Simulation summary

At the DFT-PBEsol level, Fe$_3$CoPt$_2$ in P2/m (-3.6% biaxial strain parallel to (010), zero out-of-plane strain) shows a total magnetic moment per atom of 1.74 μB/atom.
According to DFT-r2SCAN, USn in R$\bar{3}$m (+2.4% [0001] uniaxial strain) has a total magnetic moment per atom of 1.20 μB/atom.